[Stillinger-Weber (force field)] Hg2 Se1 Te2 Zn1 (P3m1, No. 156): volume = 30.0 Å³ per atom